Simulation summary

When TiO (space group P-62m) is calculated with SOGGA, the DOS near EF (about ±0.4 eV) is 0.264 states/eV per atom.
When a Re dopant on a Ti site (ReTi) (site 1 of 2) in Al3 Ti1 (space group I4/mmm) (dopant: Re, 12.5%) is calculated with DFT (PBEsol), the DOS near EF (about ±0.4 eV) is 0.446 states/eV per atom.
When a Rh dopant on a Si site (RhSi) in fluorite-type CoSi₂ (1 out of 16) is calculated with r2SCAN meta-GGA, the DOS near EF (about ±0.4 eV) is 0.334 states/eV per atom.
We ran r2SCAN meta-GGA on a neutral missing W atom (VW) (next to 8 W) in Mo1 Nb1 W4 (space group P3m1) (supercell of 36 atoms) and found that its DOS near EF (about ±0.4 eV) is 0.491 states/eV per atom.
When Au1 Pt1 (space group P6₃/mmc) is calculated with vdW-DF3-opt2, the DOS near EF (about ±0.4 eV) is 0.704 states/eV per atom.
When a neutral missing Ta atom (VTa) (site 3 of 3) in C8 Hf2 Mo3 Ta3 (space group P1) (supercell of 32 atoms) is calculated with r2SCAN meta-GGA (remark: doubtful: the cells may differ in a second way, such as a distortion that only some of them made, so their differences needn't come from the stated change), the DOS near EF (about ±0.4 eV) is 0.247 states/eV per atom.
When a Hf dopant on a Sc site (HfSc) in Ge3 La3 Sc2 (space group P6₃/mcm) (1 out of 8) is calculated with MS-B86bl, the DOS near EF (about ±0.4 eV) is 1.013 states/eV per atom.
When As substituting for N (next to 4 Ta) in ZrTa2N4 (space group Cmcm) (12.5% As) is calculated with vdW-DF3-opt2, the DOS near EF (about ±0.4 eV) is 0.226 states/eV per atom.